DFT results

BaRu$_{2}$Ge$_{2}$ [I4/mmm, no. 139] by PBE => average volume per atom 21 A^3/atom
Rb2AgVS4 [Fddd] by PBE => ΔH$_{f}$ -1.0 eV atom⁻¹
Li$_{4}$MnGaSb$_{3}$ [Pmmn, no. 59] by r²SCAN+rVV10 => average volume per atom 22 A^3/atom
Hg$_{2}$O (mercury(I) oxide) [C2/c, no. 15] by r²SCAN+rVV10 => shear modulus of elasticity 10 GPa, Young's modulus 29 GPa